Calculated properties

Q: What does r2SCAN+D3(BJ) give for As$_7$B$_8$P (P3m1, No. 156)?
A: The computed E$_{gap}$ is 1.23 eV.